Computed values

Compound	Space group	Case	Theory	Remark	Result
brownmillerite dicalcium aluminate	-	Li incorporated on the Ca sublattice (LiCa), at the chemical potential limit most favorable to the defect	r²SCAN with HSE06 band edges	further charges may be stable	defect formation energy E^f for a mid-gap Fermi level 0.11 eV
anatase (titanium dioxide)	-	Al incorporated on the Ti sublattice (AlTi)	HSE06	-	(+3/+2) thermodynamic transition level above the valence band edge 0.83 eV; (+3/+2) thermodynamic transition level below the conduction band edge 2.84 eV
Ba3Sc4O9	R-3	(01-12) surface, ending in BaO over O, from the bulk band edges	HSE06	-	electron affinity -0.17 eV
monoclinic HfO2	P21/c	N on O's site next to interstitial F	r²SCAN	N_O–F_i(+3) can rearrange into a lower defect; the host may rearrange around N_O–F_i(+3); N_O–F_i(+2) can rearrange into a lower defect; the host may rearrange around N_O–F_i(+2); N_O–F_i can rearrange into a lower defect	(+3/+2) thermodynamic transition level above the valence band edge 0.80 eV